## gaseous Zn(SH), name: (sulfanyl)zinc
ωB97X-D3(BJ) results
Zn-S distance: 2.233 Å